Computed values

| compound | system | theory | remark | result |
|---|---|---|---|---|
| wet-etch step in which aqueous F⁻ together with NH4⁺ breaks the Si-O bond of Si(OSiH3)2(OH)-OH (cluster model for SiO2) | with 3 extra water molecules treated explicitly, 1 mol L⁻¹ preassembled etchant, via an associative pathway | ωB97M-V/C-PCM//B3LYP-D4 | this method missed its lab check | relative Gibbs energy of TS3 (Si-O scission and H transfer, 25 °C, separated reactants = 0) 51.3 kJ/mol; Gibbs free energy of the product complex relative to the separated reactants at 25 °C 20.4 kJ/mol |
| OH⁻ attack on a SiF3-OSiH3 cluster representing SiO2 with Si–O bond rupture in aqueous medium | 6 additional explicit water molecules, 1 M etchant, associative mechanism | ωB97M-V/C-PCM//B3LYP-D4 | this method missed its lab check; in ωB97M-V/SMD it lies below a neighboring minimum, so is no barrier from that side | Gibbs free energy of TS3 (2 H transfers) relative to the separated reactants at 25 °C -22.4 kJ/mol; free energy of the H-transfer transition state TS4 relative to the isolated reactants at 25 °C -29.9 kJ/mol |
| wet-etch step cleaving the Si-H bond of SiH2(GeH3)-H (SiGe cluster model) with OH⁻ and N(CH3)4⁺ in water | with 3 extra water molecules treated explicitly, 1 mol L⁻¹ preassembled etchant, via an associative pathway | LC-ωPBE-D3(BJ)/SMD//B3LYP-D4 | this method missed its lab check; in ωB97M-V/SMD it lies below a neighboring minimum, so is no barrier from that side | G(TS3, H transfer) − G(isolated reactants) at 25 °C 49.7 kJ/mol |
| the aqueous cleavage of the Si-H bond of Si(OSiH3)3-H (a cluster model of silicon's native oxide) by OH⁻ | 3 further explicit waters, etchant at 1 mol/L, associative path | r2SCAN-D4/SMD//B3LYP-D4 | this method missed its lab check; in ωB97M-V/SMD it lies below a neighboring minimum, so is no barrier from that side | G(TS3, H transfer) − G(isolated reactants) at 25 °C 0.9 kJ/mol |